First-principles data

Compound & Symmetry & System & Method & Remark & Result \\
\hline
InAlP2 & P-4m2 & Li on In's site & DFT (r2SCAN) & this charge state isn't settled & Bader charge of the Li atom (defect charge +4) 0.87 e; Bader charge of the Li atom (defect charge -2) 0.86 e \\
normal spinel magnesium aluminum oxide & - & Li interstitial & DFT (r2SCAN) & - & Bader charge of the Li atom (defect charge +1) 0.88 e \\